{"compound": "trigonal MgCd2PAs", "space_group": "P3m1, no. 156", "system": "(11-20) slab, 8.4 Å film", "method": "HSE06@PBE", "calculated bandgap energy [eV]": 0.64}